With RPBE, we obtain for ruthenium diffusing through bulk rhodium (remark: the same calculation in r2SCAN missed its lab check; not relaxed in its magnetic state) a migration barrier of the pair of substitutional Ru and a vacancy on Rh sites of 2.08 eV.